crystal  space group  theory  remark  highest-frequency Γ mode without LO–TO splitting [1/cm]
Nb$_4$B$_2$SnS  P$\bar{6}$m2  DFT (PBEsol)  without LO-TO splitting  661
Ta$_2$Pd$_3$  I4/mmm  SevenNet-l3i5 (machine-learned potential)  without LO-TO splitting  183
PtPdNi$_2$  R3m  DFT (PBEsol)  without LO-TO splitting  263
Pt$_5$PdCu$_6$  P2/m  DFT (PBEsol)  without LO-TO splitting  242
In2TeMoO8  Cmmm  DFT (PBEsol)  without LO-TO splitting  758
RbK2OsO4  No. 119  MACE-MPA-0+D3(BJ) (machine-learned potential)  without LO-TO splitting  766
ordered RuGe$_{0.2}$Si$_{0.8}$  P4/mmm  PET-OMAD-S (machine-learned potential)  without LO-TO splitting  454
Ag$_2$HgGeSeTe$_3$  Cm  PET-MAD-S 1.6 (machine-learned potential)  without LO-TO splitting  238
Ag3Cu2  R-3m  EAM (force field)  without LO-TO splitting  229
In$_2$Te$_5$  C2/m  PET-OMAD-S+D3(BJ) (machine-learned potential)  without LO-TO splitting  199
CoPd$_2$Ni$_5$  Immm  PET-OMat-S (machine-learned potential)  without LO-TO splitting  279
BaIr$_2$Sn$_2$  I4/mmm  PET-MAD-S 1.6 (machine-learned potential)  without LO-TO splitting  200
PtAuAg$_2$  C2/m  EAM (force field)  without LO-TO splitting  204
TiTaNb  I4mm  PET-OMAD-S (machine-learned potential)  without LO-TO splitting  202
Ta$_2$MoCo$_9$  P$\bar{3}$m1  DFT (PBEsol)  without LO-TO splitting  294
TaMo6  R-3  DFT (PBEsol)  without LO-TO splitting  249
BaThSb2  R-3m  MACE-MPA-0 (machine-learned potential)  without LO-TO splitting  125
Ag2HgGeS2Te2  Fmm2  DFT (PBEsol)  without LO-TO splitting  318
BaAg$_2$InSe$_4$  I$\bar{4}$2m  PET-MAD-S 1.6 (machine-learned potential)  without LO-TO splitting  204
L12 Pd$_3$Cu  -  DFT (PBEsol)  without LO-TO splitting  239
Ti5In  Amm2  MACE-MPA-0 (machine-learned potential)  without LO-TO splitting  221
La$_6$GaSn$_2$  P$\bar{6}$2m  DFT (PBEsol)  without LO-TO splitting  215
HfZrSnS$_6$  R3  rVV10  without LO-TO splitting  316
MgNi4As2  P42/mnm  SevenNet-l3i5 (machine-learned potential)  without LO-TO splitting  266
Fr$_2$Ni$_3$S$_4$  Fmmm  DFT (PBEsol)  without LO-TO splitting  377
CoNi$_4$Al$_5$  C2/m  MEAM (force field)  doubtful: it relaxed to a cell whose proportions differ from the given one's by over 8%; without LO-TO splitting  437
Sc3CoIn2  P4/mmm  DFT (PBEsol)  without LO-TO splitting  268
Ca$_2$AlF$_8$  C2/m  DFT (PBEsol)  without LO-TO splitting  604
LaCoZn  P-62m  DFT (PBEsol)  without LO-TO splitting  206
FeCo$_4$Ni$_2$  R3m  DFT (PBEsol)  without LO-TO splitting  300
In$_2$Al$_3$P$_4$Sb  Cm  PET-OMat-S (machine-learned potential)  without LO-TO splitting  415
PtCuZn$_3$  C2/c  PET-OMat-S (machine-learned potential)  without LO-TO splitting  211